DFT results

The recoil ejection of H2S from the surface of zinc-blende ZnS(110), with one H2S for each top Zn, a third of them split into SH and H (kick along the outward normal to the group H2S as a whole, which has 1 S-Zn bond to the surface and whose S lies 0.76 Å below the highest atom, 1.22 nm² cell at 0 K, one trajectory after a recoil of 0.8605 eV) was studied in r²SCAN molecular dynamics, where its largest substrate-atom displacement u_max at the instant the emitted H₂S gets clear equals 0.48 angstrom.
Within r²SCAN molecular dynamics, the recoil ejection of CuCl from the surface of copper (111) (clean starting surface, added chlorine coverage 9.1 nm⁻²) (5.297 eV outward recoil normal to the surface applied to all of CuCl including shared ligands, one trajectory, 9 Cu-Cu, 2 Cu-Cl, 2 Cl-Cu bonds to the surface, Cu 1.60 Å below the highest atom, A = 0.66 nm², T = 0 K) is found to have a largest substrate-atom displacement u_max at the instant the emitted CuCl gets clear of 2.47 angstrom.
Within r²SCAN molecular dynamics, the recoil ejection of SiF from the surface of HF-modified α-quartz SiO₂(0001) (initially bare, siloxane-bridged, 0.7 HF/nm²) (single trajectory, recoil energy 23.94 eV, whole SiF group kicked along the outward surface normal, 3 Si–O bonds to the surface, group's Si atom 1.52 Å below the topmost atom, 1.44 nm² cell, 0 K) is found to have a largest substrate-atom displacement u_max at the instant the emitted SiF gets clear of 1.01 angstrom.